First-principles data

[ωB97X-D3(BJ)] gas-phase protolysis Pt(CH3O)(CH3)(cod) + CH3OH → Pt(CH3O)2(cod) + CH4, cod: 1,5-cyclooctadiene: entropy of activation at 298 K and 1 bar (singlet pathway, from separated reactants) = -178.8 J/(mol K), zero-point energy of the singlet transition state relative to the separated reactants = -8.4 kJ mol⁻¹
[ωB97X-D3(BJ)] gas-phase ligand exchange Al(CH3CH(CH3)O)(CH3)2 + GeH4 → AlH(CH3)2 + GeH3OCH(CH3)2: entropy of activation at 298 K and 1 bar (singlet pathway, from separated reactants) = -174.1 J/(mol K), zero-point energy of the singlet transition state relative to the separated reactants = 7.6 kJ mol⁻¹
[ωB97X-D3(BJ)] formation of Ta(CH₂)(CH₃)₂Cl₂ and CHF₃ from Ta(CH₃)₃Cl₂ and CF₃ via gas-phase abstraction: activation entropy at 298 K and 1 bar relative to the separated reactants on the doublet surface = -148.9 J/(mol K), ZPE(TS) − ΣZPE(isolated reactants) for the doublet path = -9.9 kJ mol⁻¹
[ωB97X-D3(BJ)] homogeneous gas-phase protolytic reaction between BBr₂NH₂ and NH₃ producing BBr(NH₂)₂ and HBr: entropy of activation at 298 K and 1 bar (singlet pathway, from separated reactants) = -143.3 J/(mol K), zero-point energy of the singlet transition state relative to the separated reactants = 8.3 kJ mol⁻¹
[ωB97X-D3(BJ)] gas-phase oxidative addition TaHCp2 + CH3OH → TaH2(CH3O)Cp2: entropy of activation at 298 K and 1 bar (singlet pathway, from separated reactants) = -184.9 J/(mol K), zero-point energy of the singlet transition state relative to the separated reactants = -2.3 kJ mol⁻¹
[ωB97X-D3(BJ)] the gas-phase abstraction Mo((CH3)3CN)2Cl2 + H → Mo(CH3C(CH2)(CH3)N)((CH3)3CN)Cl2 + H2: activation entropy at 298 K and 1 bar relative to the separated reactants on the doublet surface = -91.2 J/(mol K), ZPE(TS) − ΣZPE(isolated reactants) for the doublet path = -6.1 kJ mol⁻¹
[ωB97X-D3(BJ)] gas-phase protolysis Si(CH3)3(N(CH3)2) + CH3CH2OH → Si(CH3)2(N(CH3)2)(OCH2CH3) + CH4: entropy of activation at 298 K and 1 bar (singlet pathway, from separated reactants) = -189.3 J/(mol K), zero-point energy of the singlet transition state relative to the separated reactants = -2.0 kJ mol⁻¹
[ωB97X-D3(BJ)] gas-phase ligand-exchange reaction SiBr₄ + AlI₃ → SiBr₃I + AlBrI₂: entropy of activation at 298 K and 1 bar (singlet pathway, from separated reactants) = -179.2 J/(mol K), zero-point energy of the singlet transition state relative to the separated reactants = 1.0 kJ mol⁻¹
[ωB97X-D3(BJ)] vapor-phase protolysis CrO₂Cl₂ + HN(CH₃)₂ -> CrO₂(N(CH₃)₂)Cl + HCl: entropy of activation at 298 K and 1 bar (singlet pathway, from separated reactants) = -164.0 J/(mol K), zero-point energy of the singlet transition state relative to the separated reactants = -8.8 kJ mol⁻¹
[PBE0-D3(BJ)] gas-phase reaction SiCl3(NHMe) → SiHCl3 + HN=CH2 (remark: not checked against measurements): molar entropy of activation for one step at 298 K and 1 bar = -11 J/(mol K)
[ωB97X-D3(BJ)] homogeneous gas-phase protolytic reaction between PtHCl(CO)₂ and H₂ producing PtH₂(CO)₂ and HCl: entropy of activation at 298 K and 1 bar (singlet pathway, from separated reactants) = -115.0 J/(mol K), zero-point energy of the singlet transition state relative to the separated reactants = 9.9 kJ mol⁻¹
[ωB97X-D3(BJ)] gas-phase ligand-exchange reaction GeH₄ + BCl₃ → GeH₃Cl + BHCl₂: entropy of activation at 298 K and 1 bar (singlet pathway, from separated reactants) = -130.4 J/(mol K), zero-point energy of the singlet transition state relative to the separated reactants = 9.2 kJ mol⁻¹
[ωB97X-D3(BJ)] the gas-phase protolysis Ta(CH3O)4(OH) + H2O → Ta(CH3O)3(OH)2 + CH3OH: entropy of activation at 298 K and 1 bar (singlet pathway, from separated reactants) = -161.5 J/(mol K), zero-point energy of the singlet transition state relative to the separated reactants = -0.3 kJ mol⁻¹
[ωB97X-D3(BJ)] the gas-phase ligand exchange WBr5 + SiH(CH3)3 → WHBr4 + SiBr(CH3)3: activation entropy at 298 K and 1 bar relative to the separated reactants on the doublet surface = -184.2 J/(mol K), ZPE(TS) − ΣZPE(isolated reactants) for the doublet path = 4.3 kJ mol⁻¹
[ωB97X-D3(BJ)] the gas-phase protolysis Al(CH3)(NH2)2 + NH3 → Al(NH2)3 + CH4: entropy of activation at 298 K and 1 bar (singlet pathway, from separated reactants) = -147.8 J/(mol K), zero-point energy of the singlet transition state relative to the separated reactants = -3.7 kJ mol⁻¹
[ωB97X-D3(BJ)] gas-phase reaction MoH2Cp2 + Si(OH)(CH3)(OSiH3)2 → MoH(OSi(CH3)(OSiH3)2)Cp2 + H2, second reactant: a molecular model of a silanol beside a methyl; surface modeled: a low-k organosilicate: entropy of activation at 298 K and 1 bar (singlet pathway, from separated reactants) = -199.7 J/(mol K), zero-point energy of the singlet transition state relative to the separated reactants = -6.2 kJ mol⁻¹
[ωB97X-D3(BJ)] gas-phase abstraction Sc(acac)3 + H → Sc(CH3C(O)CHC(CH2)O)(acac)2 + H2, acac: acetylacetonate: activation entropy at 298 K and 1 bar relative to the separated reactants on the doublet surface = -83.4 J/(mol K), ZPE(TS) − ΣZPE(isolated reactants) for the doublet path = -6.7 kJ mol⁻¹
[ωB97X-D3(BJ)] gas-phase oxidative addition of H₂O to Pt(CH₂CHCH₂)₂ to form PtH(CH₂CHCH₂)₂(OH): entropy of activation at 298 K and 1 bar (singlet pathway, from separated reactants) = -124.9 J/(mol K), zero-point energy of the singlet transition state relative to the separated reactants = -4.9 kJ mol⁻¹
[PBE0-D3(BJ)] gas-phase reaction MoCl4(NCMe)2 + H2 → MoHCl3(NCMe)2 + HCl, NCMe: acetonitrile (remark: not checked against measurements; oxidative addition wasn't searched): ΔS‡ (298 K, 1 bar), one step, relative to separated reactants = -103 J/(mol K)
[ωB97X-D3(BJ)] the gas-phase protolysis SiH(CH3)2(N(CH3)2) + H2 → SiH2(CH3)(N(CH3)2) + CH4: entropy of activation at 298 K and 1 bar (singlet pathway, from separated reactants) = -127.1 J/(mol K), zero-point energy of the singlet transition state relative to the separated reactants = 14.3 kJ mol⁻¹
[ωB97X-D3(BJ)] gas-phase ligand exchange GaF3 + Si(CH3)3(N(CH3)2) → Ga(N(CH3)2)F2 + SiF(CH3)3: entropy of activation at 298 K and 1 bar (singlet pathway, from separated reactants) = -205.2 J/(mol K), zero-point energy of the singlet transition state relative to the separated reactants = 10.0 kJ mol⁻¹
[ωB97X-D3(BJ)] homogeneous gas-phase protolytic reaction between WOF₄ and H₂O₂ producing WO(OOH)F₃ and HF: entropy of activation at 298 K and 1 bar (singlet pathway, from separated reactants) = -158.8 J/(mol K), zero-point energy of the singlet transition state relative to the separated reactants = -4.2 kJ mol⁻¹
[ωB97X-D3(BJ)] the gas-phase oxidative addition MoBr4 + CH3OH → MoH(CH3O)Br4 (remark: spin-contaminated): entropy of activation at 298 K and 1 bar (singlet pathway, from separated reactants) = -163.5 J/(mol K), zero-point energy of the singlet transition state relative to the separated reactants = -9.7 kJ mol⁻¹
[ωB97X-D3(BJ)] homogeneous gas-phase protolytic reaction between Ga(CH₃)₃ and CH₃SH producing Ga(CH₃S)(CH₃)₂ and CH₄: entropy of activation at 298 K and 1 bar (singlet pathway, from separated reactants) = -165.2 J/(mol K), zero-point energy of the singlet transition state relative to the separated reactants = 0.9 kJ mol⁻¹